When the reaction SiHF3* → SiHF2* + F* on Si-terminated C54-TiSi2(111) is calculated with harmonic transition-state theory on r2SCAN+rVV10//rev-vdW-DF2 (remark: the same calculation in rev-vdW-DF2 missed its lab check on barriers; a pose with a barely broken bond is lower; a lower path, on which other bonds change too, may exist), the log10 of the forward rate constant in s⁻¹ (200 °C) is -1.0, the log10 of the forward rate constant in s⁻¹ (300 °C) is 1.2 and the log10 of the forward rate constant in s⁻¹ (400 °C) is 2.8. When SiCl2I* dissociation to SiClI* + Cl* on the CoSi(100) surface exposing both Co and Si is calculated with harmonic transition-state theory on optB88-vdW//rev-vdW-DF2 (remark: the same calculation in rev-vdW-DF2 missed its lab check on barriers), the log10 of the forward rate constant in s⁻¹ (200 °C) is 10.2, the log10 of the forward rate constant in s⁻¹ (300 °C) is 10.7, the log10 of the forward rate constant in s⁻¹ (400 °C) is 11.0 and the log10 of the backward rate constant in s⁻¹ (300 °C, per site at unit coverages) is 11.3. When the reaction SiI3OC(CH3)(CHC(CH3)(O))* → acac* + SiI3* on Si-terminated PtSi(011) (axes b < a < c) (acac: acetylacetonate) is calculated with harmonic transition-state theory on RPBE//rev-vdW-DF2 (remark: a lower, chelated state may have been missed; only an estimate, as no saddle converged), the log10 of the forward rate constant in s⁻¹ (200 °C) is 4.3, the log10 of the forward rate constant in s⁻¹ (300 °C) is 6.0 and the log10 of the forward rate constant in s⁻¹ (400 °C) is 7.2. When the reaction Ru(CH3C(O)CC(CH3)O)(acac)2* → Ru(acac)2* + CH3C(O)CC(CH3)O* on Al-terminated RuAl(100) (acac: acetylacetonate) is calculated with harmonic transition-state theory on r2SCAN+rVV10//rev-vdW-DF2 (remark: the same calculation in rev-vdW-DF2 missed its lab check on barriers; close to its periodic image, so may depend on the cell's size), the log10 of the forward rate constant in s⁻¹ (200 °C) is 4.8, the log10 of the forward rate constant in s⁻¹ (300 °C) is 6.6 and the log10 of the forward rate constant in s⁻¹ (400 °C) is 7.8. We ran harmonic transition-state theory on rev-vdW-DF2 on the decomposition of adsorbed cyclo[C(CH2CH3)(SiH)CHCHCHCH] to surface-bound ethylcyclopentadienyl and SiH on the ruthenium/silicon-terminated (110) face of CsCl-structured RuSi (remark: this method missed its lab check on barriers) and found that its log10 of the forward rate constant in s⁻¹ (200 °C) is 6.5, its log10 of the forward rate constant in s⁻¹ (300 °C) is 7.8, its log10 of the forward rate constant in s⁻¹ (400 °C) is 8.7 and its log10 of the backward rate constant in s⁻¹ (300 °C, per site at unit coverages) is 9.2. When CH3CH2CH* ⟶ CH3CH2C* + H* at the Ni-terminated (100) facet of δ-phase Ni2Si (lattice constants b < a < c) is calculated with harmonic transition-state theory on RPBE//rev-vdW-DF2, the log10 of the forward rate constant in s⁻¹ (200 °C) is 5.5, the log10 of the forward rate constant in s⁻¹ (300 °C) is 6.8, the log10 of the forward rate constant in s⁻¹ (400 °C) is 7.7 and the log10 of the backward rate constant in s⁻¹ (300 °C, per site at unit coverages) is 9.6. We ran harmonic transition-state theory on rev-vdW-DF2 on the splitting of SiF2N(CH3)2* into N(CH3)2* and SiF2* on the tetragonal WSi2(112) surface with silicon as the outermost layer (remark: this method missed its lab check on barriers) and found that its log10 of the forward rate constant in s⁻¹ (200 °C) is 6.1, its log10 of the forward rate constant in s⁻¹ (300 °C) is 7.3, its log10 of the forward rate constant in s⁻¹ (400 °C) is 8.2 and its log10 of the backward rate constant in s⁻¹ (300 °C, per site at unit coverages) is 9.2. We ran harmonic transition-state theory on RPBE//rev-vdW-DF2 on the elementary step Al(Me-AMD)I* → AlI* + Me-AMD* over the Al–Ir-terminated (110) surface of IrAl (Me-amd: N,N'-dimethylacetamidinate) (remark: DFT didn't follow the whole path) and found that its log10 of the forward rate constant in s⁻¹ (200 °C) is 2.8, its log10 of the forward rate constant in s⁻¹ (300 °C) is 4.3, its log10 of the forward rate constant in s⁻¹ (400 °C) is 5.3 and its log10 of the backward rate constant in s⁻¹ (300 °C, per site at unit coverages) is 12.3.